{"formula": "Ag4MnSb2S6", "sg": "P2_1/c", "xc": "DFT (r2SCAN)", "field gradient Vzz (Mn) [×10²¹ V/m²]": 1.56, "field gradient's asymmetry (Mn)": 0.72, "quadrupole coupling size (Mn) [MHz]": 12.5, "highest NQR line (Mn) [MHz]": 3.45, "field gradient Vzz (Sb) [×10²¹ V/m²]": -24.4, "field gradient's asymmetry (Sb)": 0.18}
{"formula": "Y16Mg3Ni4Al", "sg": "R3m", "xc": "DFT (r2SCAN)", "states at the Fermi level [per eV per atom]": 1.03}
{"formula": "Tl2HfCl6", "sg": "Fm-3m", "xc": "r²SCAN+rVV10", "mean Bader charge (Tl) [e]": 0.81, "mean Bader charge (Hf) [e]": 2.49, "mean Bader charge (Cl) [e]": -0.68}
{"formula": "Ta2NbRu3", "sg": "Pmma", "xc": "DFT (r2SCAN)", "nearest neighbours (Nb–Ru) [Å]": 2.63, "nearest neighbours (Ta–Ru) [Å]": 2.70}
{"formula": "ThCr2Si2-type TlCo2S2", "xc": "DFT (r2SCAN)", "nearest neighbours (Co–S) [Å]": 2.32, "nearest neighbours (Tl–S) [Å]": 3.33}
{"formula": "La4Te2S3", "sg": "Cmce", "xc": "r²SCAN+rVV10", "band centre from the Fermi level (filled shells, Te 5p) [eV]": -3.37, "electrons per atom (filled shells, S 3p)": 4.5, "band centre from the Fermi level (filled shells, S 3p) [eV]": -4.36}
{"formula": "KPtIO6", "sg": "P312", "xc": "DFT (r2SCAN)", "energy above hull [meV/atom]": 0.0, "cohesive energy [eV/atom]": 3.54, "density [g/cm³]": 5.42, "formation energy with spin-orbit coupling [eV/atom]": -0.782}
{"formula": "Zr2AuZn3", "sg": "Fmmm", "xc": "DFT (r2SCAN)", "magnetic moment [μB/atom]": 0.00}